In-Zn-O in the amorphous phase (In:Zn at. ratio 1:2), O atom (bonded to 4 In; 2.53 Å from the defect) at an O vacancy holding two H (charge 0; as two H on metals; the missing O was bonded to 1 In and 3 Zn; nearest metals Zn at 1.8 Å, In at 1.8 Å, Zn at 2.2 Å, Zn at 2.7 Å and In at 3.2 Å) by HSE06 on r2SCAN geometries (remark: such values missed their lab check; a learned potential made the glass) -> ¹⁷O C_Q -2.03 MHz